DFT results

Calculations on B5Bi2As2Sb [R3m] (+2% biaxial strain in the (0001) plane) with r2SCAN yield an E_strained − E_unstrained of 10.70 meV atom⁻¹ and an avg. in-plane stress (+ = tension) of 4.758 GPa.